HSE06 gives substitutional Mg on the Ga site complexed with interstitial F in wurtzite gallium mononitride (charge -1, spin 1/2, about Cs symmetry, nucleus: N with 3 Ga at 1.89 to 1.95 Å, with the most spin) a smallest-magnitude principal value of the ¹⁴N hyperfine tensor of -6.23 MHz, a ¹⁴N principal hyperfine coupling constant (middle by magnitude) of -6.41 MHz, a largest-magnitude principal component of the nitrogen-14 hyperfine interaction of 110 MHz and a core polarisation term of the ¹⁴N isotropic HFCC of -39.5 MHz. HSE06 predicts that substitutional Sc on the Al site complexed with interstitial H in wurtzite aluminium nitride (charge 0, spin 1/2, about Cs symmetry, nucleus: N with 4 Al at 1.88 to 1.91 Å, 2.33 Å from the atom with the most spin) (remark: this charge is never the stable one) has a smallest-magnitude principal value of the ¹⁴N hyperfine tensor of 4.47 MHz, a ¹⁴N principal hyperfine coupling constant (middle by magnitude) of 4.53 MHz, a largest-magnitude principal component of the nitrogen-14 hyperfine interaction of 13.7 MHz and a core polarisation term of the ¹⁴N isotropic HFCC of -2.76 MHz. HSE06 predicts that interstitial Rh in β-Si3N4 [P63/m] (charge -2, spin 1/2, about C3h symmetry, nucleus: N with 3 Si at 1.71 to 1.77 Å, 2.96 Å from the atom with the most spin, mean of 6 alike) (remark: this charge is never the stable one) has a smallest-magnitude principal value of the ¹⁴N hyperfine tensor of 10.4 MHz, a ¹⁴N principal hyperfine coupling constant (middle by magnitude) of 10.4 MHz, a largest-magnitude principal component of the nitrogen-14 hyperfine interaction of 14.9 MHz and a core polarisation term of the ¹⁴N isotropic HFCC of -1.26 MHz. HSE06 predicts that substitutional Hf on the Zr site complexed with substitutional N on the O site in monoclinic zirconium oxide (charge 0, spin 1/2, on the O site with 3 Zr at a mean 2.09 Å, about C1 symmetry, nucleus: N with 1 Hf at 2.11 Å and 2 Zr at 2.12 to 2.20 Å, part of the defect and with the most spin) (remark: this charge is never the stable one) has a smallest-magnitude principal value of the ¹⁴N hyperfine tensor of -19.7 MHz, a ¹⁴N principal hyperfine coupling constant (middle by magnitude) of -20.6 MHz, a largest-magnitude principal component of the nitrogen-14 hyperfine interaction of 88.0 MHz and a core polarisation term of the ¹⁴N isotropic HFCC of -36.4 MHz. HSE06 gives substitutional Mg on the B site complexed with a vacancy on the N sublattice in zinc-blende boron nitride (charge +1, spin 1/2, about C3v symmetry, nucleus: N with 4 B at 1.49 to 1.61 Å, 1.49 Å from the atom with the most spin, mean of 6 alike) a smallest-magnitude principal value of the ¹⁴N hyperfine tensor of -0.43 MHz, a ¹⁴N principal hyperfine coupling constant (middle by magnitude) of -0.55 MHz, a largest-magnitude principal component of the nitrogen-14 hyperfine interaction of 3.50 MHz and a core polarisation term of the ¹⁴N isotropic HFCC of -0.95 MHz. HSE06 gives N on O's site next to N on O's site in cubic Y2O3 [Ia-3] (charge +3, spin 1/2, about C1 symmetry, nucleus: N with 1 N at 1.18 Å and 3 Y at 2.42 to 2.95 Å, part of the defect and with the most spin) a smallest-magnitude principal value of the ¹⁴N hyperfine tensor of -15.0 MHz, a ¹⁴N principal hyperfine coupling constant (middle by magnitude) of -15.7 MHz, a largest-magnitude principal component of the nitrogen-14 hyperfine interaction of 56.5 MHz and a core polarisation term of the ¹⁴N isotropic HFCC of -23.0 MHz. HSE06 gives N on P's site next to interstitial H in zinc-blende InP [F-43m] (charge 0, spin 1/2, about C3v symmetry, nucleus: N with 1 H at 1.03 Å and 3 In at 2.23 Å, part of the defect, 3.35 Å from the atom with the most spin) a smallest-magnitude principal value of the ¹⁴N hyperfine tensor of 51.7 MHz, a ¹⁴N principal hyperfine coupling constant (middle by magnitude) of 51.7 MHz, a largest-magnitude principal component of the nitrogen-14 hyperfine interaction of 61.7 MHz and a core polarisation term of the ¹⁴N isotropic HFCC of -1.85 MHz. HSE06 predicts that substitutional N on the O site complexed with substitutional Sc on the Hf site in ferroelectric orthorhombic hafnium dioxide (charge +1, spin 1/2, on the O site with 3 Hf at a mean 2.10 Å, about C1 symmetry, nucleus: N with 1 O at 1.39 Å, 1 Sc at 2.08 Å and 1 Hf at 2.19 Å, part of the defect and with the most spin) (remark: the electron may be partly the host's own) has a smallest-magnitude principal value of the ¹⁴N hyperfine tensor of -9.30 MHz, a ¹⁴N principal hyperfine coupling constant (middle by magnitude) of -11.7 MHz, a largest-magnitude principal component of the nitrogen-14 hyperfine interaction of 109 MHz and a core polarisation term of the ¹⁴N isotropic HFCC of -39.9 MHz.